Simulation summary

When F on O's site next to interstitial H in monoclinic HfO2 (P21/c) (on the O site with 3 Hf neighbours at a mean 2.08 Å, net spin 1 μB at charge -1 and 0 μB at charge -2, in a metastable form at charge -2) is calculated with DD-r²SCAN (remark: one charge is never the lowest (negative U); such barriers missed their lab check, and real ones can be far lower), the E<sub>b</sub>,n (classical, CC diagram, q = -1 before capture) is 0.07 eV.